Calculated properties

Within MACE-MPA-0 (machine-learned potential), Al2Ca3Te6 in R3, #146 is found to have an elastic modulus C44 of 10.63 GPa, a ν_VRH of 0.248, a polycrystalline P-wave velocity of 2.848 km/s, a speed of sound (shear waves, polycrystal) of 1.649 km/s and a ΘD (elastic) of 161.2 K. Within MACE-MPA-0 (machine-learned potential), GaIr2Ti in I4/mmm, #139 is found to have an elastic modulus C44 of 92.54 GPa, a ν_VRH of 0.327, a polycrystalline P-wave velocity of 5.072 km/s, a speed of sound (shear waves, polycrystal) of 2.573 km/s and a ΘD (elastic) of 351.7 K. Ge5Pb2Sn in R3m, #160 was studied in PET-MAD-S 1.6 (machine-learned potential), where its elastic modulus C44 equals 18.79 GPa, its ν_VRH equals 0.364, its polycrystalline P-wave velocity equals 3.016 km/s, its speed of sound (shear waves, polycrystal) equals 1.396 km/s and its ΘD (elastic) equals 152.7 K. Within DFT (PBEsol), AgCuMn2O4 in P-6m2, #187 (remark: not the ground state) is found to have an elastic modulus C44 of 15.66 GPa and a maximum local spin moment of 3.453 μB. Within PET-OMat-S (machine-learned potential), AgAl2NiTi2 in P-6m2, #187 is found to have an elastic modulus C44 of 38.93 GPa, a ν_VRH of 0.317, a polycrystalline P-wave velocity of 5.721 km/s, a speed of sound (shear waves, polycrystal) of 2.959 km/s and a ΘD (elastic) of 397.2 K. Cd2Se2TeZn in I-4m2, #119 was studied in PET-OMat-S (machine-learned potential), where its elastic modulus C44 equals 20.30 GPa, its ν_VRH equals 0.331, its polycrystalline P-wave velocity equals 3.498 km/s, its speed of sound (shear waves, polycrystal) equals 1.757 km/s and its ΘD (elastic) equals 189.5 K. Within PET-OMAD-S (machine-learned potential), SrPdP in P63/mmc is found to have an elastic modulus C44 of 32.23 GPa, a ν_VRH of 0.308, a polycrystalline P-wave velocity of 4.595 km/s, a speed of sound (shear waves, polycrystal) of 2.421 km/s and a ΘD (elastic) of 290.0 K. Within PBEsol+U, CdSSeSn in P-6m2, #187 is found to have an elastic modulus C44 of 15.62 GPa, a ν_VRH of 0.369, a polycrystalline P-wave velocity of 3.878 km/s, a speed of sound (shear waves, polycrystal) of 1.765 km/s and a ΘD (elastic) of 207.2 K. Ba3OS3SeSi in R3m, #160 was studied in MACE-MPA-0 (machine-learned potential), where its elastic modulus C44 equals 15.02 GPa, its highest phonon frequency at q = 0 for the cell used in the calculation equals 849.2 1/cm, its energy relative to the composition-weighted average of Ba3SiS4O and Ba3SiSe4O in their R3m forms equals -1.435 meV atom⁻¹, its ν_VRH equals 0.311, its polycrystalline P-wave velocity equals 3.964 km/s and its speed of sound (shear waves, polycrystal) equals 2.075 km/s. NaSTl in P3m1, #156 was studied in PET-OMat-S (machine-learned potential), where its elastic modulus C44 equals 0.53 GPa, its ν_VRH equals 0.344, its polycrystalline P-wave velocity equals 1.584 km/s, its speed of sound (shear waves, polycrystal) equals 0.773 km/s and its ΘD (elastic) equals 84.18 K. Within PET-OMat-S (machine-learned potential), Al3N7Sc4 in R-3m, #166 is found to have an elastic modulus C44 of 146.1 GPa, a ν_VRH of 0.215, a polycrystalline P-wave velocity of 10.04 km/s, a speed of sound (shear waves, polycrystal) of 6.051 km/s and a ΘD (elastic) of 918.4 K. Within PET-OMat-S (machine-learned potential), AgIrS2 in R-3m, #166 is found to have an elastic modulus C44 of 6.37 GPa and a ν_VRH of 0.391. Within rigid-ion Morse (force field), BaNi2Ge2O7 in I4/mmm (remark: not the ground state) is found to have an elastic modulus C44 of 132.1 GPa, a ν_VRH of 0.292, a polycrystalline P-wave velocity of 6.977 km/s, a speed of sound (shear waves, polycrystal) of 3.779 km/s and a ΘD (elastic) of 569.1 K. Within MACE-MPA-0 (machine-learned potential), NbZrGe2As2 in P4mm is found to have an elastic modulus C44 of 67.90 GPa, a ν_VRH of 0.268, a polycrystalline P-wave velocity of 5.753 km/s, a speed of sound (shear waves, polycrystal) of 3.240 km/s and a ΘD (elastic) of 410.8 K. Within PET-OMat-S (machine-learned potential), AlAs6Ga2In3 in P-4m2, #115 is found to have an elastic modulus C44 of 38.39 GPa, a ν_VRH of 0.265, an empirical-model Hv of 4.488 GPa, a polycrystalline P-wave velocity of 4.311 km/s, a speed of sound (shear waves, polycrystal) of 2.438 km/s and a ΘD (elastic) of 270.5 K. Ba2NSbSr in P4/mmm, #123 was studied in PET-MAD-S 1.6+D3(BJ) (machine-learned potential), where its elastic modulus C44 equals 35.54 GPa, its ν_VRH equals 0.220, its polycrystalline P-wave velocity equals 4.064 km/s, its speed of sound (shear waves, polycrystal) equals 2.435 km/s and its ΘD (elastic) equals 256.2 K. Within PET-OMAD-S (machine-learned potential), B4LaZr in P6/mmm, #191 is found to have an elastic modulus C44 of 253.7 GPa, a ν_VRH of 0.069, a polycrystalline P-wave velocity of 9.360 km/s, a speed of sound (shear waves, polycrystal) of 6.369 km/s and a ΘD (elastic) of 912.2 K. Ge2Ru2ScSr in P4mm, #99 was studied in PET-OMAD-S (machine-learned potential), where its elastic modulus C44 equals 18.02 GPa, its ν_VRH equals 0.274, its polycrystalline P-wave velocity equals 3.971 km/s, its speed of sound (shear waves, polycrystal) equals 2.218 km/s and its ΘD (elastic) equals 268.6 K. Within MACE-MPA-0 (machine-learned potential), VTa5Pt2 in P-4m2 is found to have an elastic modulus C44 of 94.78 GPa, a ν_VRH of 0.330, a polycrystalline P-wave velocity of 5.038 km/s, a speed of sound (shear waves, polycrystal) of 2.539 km/s and a ΘD (elastic) of 331.2 K. AgIn3As2Te2 in P-4m2 was studied in DFT (PBEsol), where its elastic modulus C44 equals 24.09 GPa, its ν_VRH equals 0.335, its polycrystalline P-wave velocity equals 3.569 km/s, its speed of sound (shear waves, polycrystal) equals 1.777 km/s and its ΘD (elastic) equals 189.9 K. Within rigid-ion Morse (force field), BaLi2O4Ti in I-42m, #121 is found to have an elastic modulus C44 of 21.35 GPa, a ν_VRH of 0.321, a polycrystalline P-wave velocity of 5.242 km/s, a speed of sound (shear waves, polycrystal) of 2.690 km/s and a ΘD (elastic) of 377.8 K. Within SevenNet-0 (machine-learned potential), InO3Sb in R3m, #160 is found to have an elastic modulus C44 of 11.64 GPa, a ν_VRH of 0.373, a polycrystalline P-wave velocity of 3.965 km/s, a speed of sound (shear waves, polycrystal) of 1.782 km/s and a ΘD (elastic) of 235.1 K. Within PET-OMat-S (machine-learned potential), AuCu3Y2 in P4mm, #99 is found to have an elastic modulus C44 of 16.18 GPa, a ν_VRH of 0.366, a polycrystalline P-wave velocity of 3.795 km/s, a speed of sound (shear waves, polycrystal) of 1.744 km/s and a ΘD (elastic) of 220.6 K. Ag2LaMgZn2 in P-3m1, #164 was studied in SevenNet-0 (machine-learned potential), where its elastic modulus C44 equals 12.27 GPa and its ν_VRH equals 0.379. Within EAM (force field), Co3Ni2Pt in P3m1, #156 is found to have an elastic modulus C44 of 57.15 GPa, a ν_VRH of 0.344, a polycrystalline P-wave velocity of 4.734 km/s, a speed of sound (shear waves, polycrystal) of 2.310 km/s and a ΘD (elastic) of 340.0 K. Sc2Co3Pt in R-3m was studied in SevenNet-l3i5 (machine-learned potential), where its elastic modulus C44 equals 40.88 GPa, its ν_VRH equals 0.364, its polycrystalline P-wave velocity equals 4.958 km/s, its speed of sound (shear waves, polycrystal) equals 2.296 km/s and its ΘD (elastic) equals 313.8 K. RuRh2Zn in P4/mmm was studied in MACE-MPA-0 (machine-learned potential), where its elastic modulus C44 equals 120.4 GPa, its ν_VRH equals 0.293, its polycrystalline P-wave velocity equals 5.685 km/s, its speed of sound (shear waves, polycrystal) equals 3.075 km/s and its ΘD (elastic) equals 424.8 K. Within hybrid DFT (HSE06), AsBi2S in R-3m, #166 is found to have an elastic modulus C44 of 29.17 GPa. Within DFT (PBEsol), SeSn3Te2 in P-3m1, #164 is found to have an elastic modulus C44 of 51.36 GPa, a ν_VRH of 0.242, a polycrystalline P-wave velocity of 3.758 km/s, a speed of sound (shear waves, polycrystal) of 2.192 km/s and a ΘD (elastic) of 234.7 K. Within MACE-MPA-0 (machine-learned potential), BLaNRh in P4/nmm, #129 is found to have an elastic modulus C44 of 53.93 GPa, a ν_VRH of 0.299, a polycrystalline P-wave velocity of 5.496 km/s, a speed of sound (shear waves, polycrystal) of 2.943 km/s and a ΘD (elastic) of 406.1 K. BiCl6HgRb in P312, #149 was studied in DFT (PBEsol), where its elastic modulus C44 equals 5.17 GPa, its highest phonon frequency at q = 0 for the cell used in the calculation equals 243.8 1/cm, its ν_VRH equals 0.346, its polycrystalline P-wave velocity equals 2.198 km/s, its speed of sound (shear waves, polycrystal) equals 1.067 km/s and its ΘD (elastic) equals 110.8 K. Within PET-MAD-S 1.6 (machine-learned potential), Hf4InRh in P4/mmm, #123 is found to have an elastic modulus C44 of 79.16 GPa, a ν_VRH of 0.315, a polycrystalline P-wave velocity of 3.581 km/s, a speed of sound (shear waves, polycrystal) of 1.861 km/s and a ΘD (elastic) of 227.1 K.